LiH3N3C3S3Cl (R3m) by PBEsol (remark: doubtful: the cell is unstable against strain in DFT) → single-crystal elastic constant C11 14.03 GPa, single-crystal elastic constant C12 48.75 GPa, single-crystal elastic constant C13 5.03 GPa, single-crystal elastic constant C33 15.23 GPa, single-crystal elastic constant C44 -0.98 GPa
lithium niobate-type zinc metagermanate by HSE06+BSE → RI at 589 nm (incl. excitons) 2.052
VUC2 (Pnma), uniaxial strain ε = +2.25% along [001] by PBEsol → mean density of states in a window of roughly ±0.4 eV centred on EF 0.928 states/eV per atom, energy difference ΔE with respect to the unstrained lattice 6.550 meV/atom, σ (uniaxial, tension positive) 8.059 GPa
HgZn2S3 (P1) by LDA → hole conductivity effective mass (directional harmonic mean) 0.528 m₀